Simulation summary

DFT-r2SCAN predicts that the Ti-Ni compound Ti$_{7}$Ni$_{6}$ (R$\bar{3}$m) (+1.5% biaxial strain in the (0001) plane) has a strain along the (0001) plane normal of -1.428 %.
DFT-r2SCAN predicts that the W-Ru compound W$_{2}$Ru$_{5}$ (R$\bar{3}$m) (+2.4% biaxial strain in the (0001) plane) has a strain along the (0001) plane normal of -1.498 %.
DFT-PBEsol gives the Pd-Co compound Pd$_{3}$Co (P6$_{3}$/mmc) (-0.75% biaxial strain in the (0001) plane) a strain along the (0001) plane normal of 0.633 %.
DFT-PBEsol predicts that hexagonal terbium(III) oxide (+1% biaxial strain in the (0001) plane) has a strain along the (0001) plane normal of -1.197 %.
DFT-HSE06 predicts that gallium aluminum arsenide (GaAl$_{2}$As$_{3}$) (P3m1) (+3.6% biaxial strain in the (0001) plane) has a strain along the (0001) plane normal of -1.688 %.
DFT-PBEsol gives tantalum chromium aluminum carbide (Ta$_{2}$Cr$_{2}$AlC$_{3}$) (P6$_{3}$/mmc) (+1% biaxial strain in the (0001) plane) a strain along the (0001) plane normal of -0.616 %.
DFT-r2SCAN predicts that Pb$_{7}$S$_{3}$Se$_{3}$Te (R3m) (+1% biaxial strain in the (0001) plane) has a strain along the (0001) plane normal of -1.040 %.
r2SCAN+rVV10 gives SnSiTe3 (P-31m) (+0.75% biaxial strain in the (0001) plane) a strain along the (0001) plane normal of -0.718 %.
DFT-r2SCAN predicts that the Rh-Ni-Al compound Rh$_{2}$NiAl$_{4}$ (R$\bar{3}$m) (-4.5% biaxial strain in the (0001) plane) has a strain along the (0001) plane normal of 4.632 %.
HSE06+D3 gives zirconium tin platinum sulfide (ZrSnPtS$_{6}$) (P3m1) (+0.5% biaxial strain in the (0001) plane) a strain along the (0001) plane normal of -0.378 %.
DFT-r2SCAN gives Sn$_{4}$Ge$_{5}$Si$_{5}$ (R3m) (-2% biaxial strain in the (0001) plane) a strain along the (0001) plane normal of 0.851 %.
r2SCAN+rVV10 predicts that Pb2CaB6O12 (R-3) (-1.5% biaxial strain in the (0001) plane) has a strain along the (0001) plane normal of 1.108 %.
DFT-PBEsol predicts that rubidium lithium chromium iodide (Rb$_{2}$LiCrI$_{6}$) (P$\bar{3}$m1) (-2.25% biaxial strain in the (0001) plane) has a strain along the (0001) plane normal of 0.636 %.
r2SCAN+D3(BJ) gives HfSn4S4Se6 (P3m1) (+2% biaxial strain in the (0001) plane) a strain along the (0001) plane normal of -1.555 %.
DFT-r2SCAN gives BaZrPd2Sb2 (P-3m1) (-1.5% biaxial strain in the (0001) plane) a strain along the (0001) plane normal of 1.440 %.
HSE06+D3 predicts that InGa2TeSe2 (P3m1) (-2% biaxial strain in the (0001) plane) has a strain along the (0001) plane normal of 1.349 %.
DFT-r2SCAN gives indium nitride (+2.25% biaxial strain in the (0001) plane) a strain along the (0001) plane normal of -1.827 %.
r2SCAN+rVV10 predicts that Ge$_{5}$Te$_{6}$ (R$\bar{3}$m) (-1% biaxial strain in the (0001) plane) has a strain along the (0001) plane normal of 1.034 %.
DFT-HSE06 predicts that ordered CdS$_{0.2}$Se$_{0.2}$Te$_{0.6}$ (R3m) (+1.5% biaxial strain in the (0001) plane) has a strain along the (0001) plane normal of -1.153 %.
r2SCAN+rVV10 gives SiBi4Te7 (P-3m1) (+1.5% biaxial strain in the (0001) plane) a strain along the (0001) plane normal of -1.611 %.
DFT-HSE06 predicts that RaSb$_{2}$O$_{6}$ (P$\bar{3}$1m) (+3% biaxial strain in the (0001) plane) has a strain along the (0001) plane normal of -2.611 %.
DFT-r2SCAN predicts that LaZrN2 (R-3m) (+2.25% biaxial strain in the (0001) plane) has a strain along the (0001) plane normal of -1.595 %.
r2SCAN+rVV10 gives Sn5S7 (P-3m1) (+0.8% biaxial strain in the (0001) plane) a strain along the (0001) plane normal of -0.914 %.
DFT-r2SCAN gives the Ru-Pt-Al compound Ru$_{3}$PtAl$_{4}$ (R$\bar{3}$m) (+0.75% biaxial strain in the (0001) plane) a strain along the (0001) plane normal of -0.500 %.
DFT-r2SCAN predicts that Ge$_{6}$SiC (P3m1) (-1.2% biaxial strain in the (0001) plane) has a strain along the (0001) plane normal of 0.375 %.
r2SCAN+rVV10 predicts that platinum nickel fluoride (PtNiF$_{2}$) (R$\bar{3}$m) (+3.6% biaxial strain in the (0001) plane) has a strain along the (0001) plane normal of -2.208 %.
r2SCAN+rVV10 gives titanium ruthenium bromide (TiRuBr$_{6}$) (P$\bar{3}$1m) (+0.5% biaxial strain in the (0001) plane) a strain along the (0001) plane normal of -0.116 %.
DFT-r2SCAN gives As$_{4}$Te$_{3}$ (R$\bar{3}$m) (-1.6% biaxial strain in the (0001) plane) a strain along the (0001) plane normal of 3.722 %.
DFT-r2SCAN predicts that ZrSiC$_{2}$ (P3m1) (-1.5% biaxial strain in the (0001) plane) has a strain along the (0001) plane normal of 1.076 %.
DFT-r2SCAN predicts that Sn3Ge2Si (P3m1) (+0.75% biaxial strain in the (0001) plane) has a strain along the (0001) plane normal of -0.388 %.
DFT-r2SCAN gives strontium copper fluoride (SrCu$_{6}$F$_{8}$) (R$\bar{3}$) (+0.75% biaxial strain in the (0001) plane) a strain along the (0001) plane normal of -0.954 %.
DFT-r2SCAN predicts that In$_{4}$GaP$_{4}$Bi (R3m) (-3% biaxial strain in the (0001) plane) has a strain along the (0001) plane normal of 2.483 %.